We ran CCSD(T)//ωB97X-D3(BJ) on the gas-phase dissociative ionization e⁻ + AlPhCl2 → AlPhCl⁺ + Cl + 2 e⁻ (remark: not checked against measurements) and found that its 0 K thermochemical threshold energy is 11.96 eV. We ran CCSD(T)//ωB97X-D3(BJ) on dissociative electron attachment to gas-phase CoF₂ yielding CoF⁻ + F (remark: not checked against measurements) and found that its 0 K thermochemical threshold energy is 3.94 eV. When the gas-phase dissociative ionization e⁻ + SiMe2(NC4H8) → SiMe(NC4H8) + CH3⁺ + 2 e⁻ (ligand: pyrrolidino) is calculated with CCSD(T)//ωB97X-D3(BJ) (remark: not checked against measurements), the 0 K thermochemical threshold energy is 11.79 eV. When the gas-phase dissociative ionization e⁻ + Ga(allyl)3 → Ga(allyl)2⁺ + allyl + 2 e⁻ is calculated with ωB97M-V//ωB97X-D3(BJ) (remark: not checked against measurements), the 0 K thermochemical threshold energy is 8.35 eV. When the gas-phase dissociative ionization e⁻ + NC4H8 → C4H7N⁺ (SMILES C1=NCCC1) + H + 2 e⁻ (parent molecule: the neutral radical of the pyrrolidino ligand) is calculated with CCSD(T)//ωB97X-D3(BJ) (remark: not checked against measurements), the 0 K thermochemical threshold energy is 10.43 eV. We ran CCSD(T)//ωB97X-D3(BJ) on the gas-phase DEA channel C₂F₅CN + e⁻ → CF₂CN + CF₃⁻ (parent molecule: pentafluoropropionitrile) (remark: not checked against measurements) and found that its 0 K thermochemical threshold energy is 2.05 eV. We ran r²SCAN-D4//ωB97X-D3(BJ) on the gas-phase ion-pair formation e⁻ + TaO2H → TaO2⁺ + H⁻ + e⁻ (remark: not checked against measurements) and found that its 0 K thermochemical threshold energy is 11.00 eV. When the gas-phase dissociative electron attachment e⁻ + NEtMe → C2H5⁻ + NMe (parent molecule: ethylmethylaminyl radical) is calculated with ωB97M-V//ωB97X-D3(BJ) (remark: not checked against measurements), the 0 K thermochemical threshold energy is 3.34 eV.